Calculated properties

formula  space group  functional  remark  result
AgFe4MnSe8  F-43m  PET-OMat-S (machine-learned potential)  not the ground state  lowest ω_opt(Γ) (< 0 if imaginary) -25.00 1/cm
C3H6Te  P21/c, monoclinic  OFR2  doubtful: it includes the strain energy of another functional's geometry  formation energy per atom 0.05 eV per atom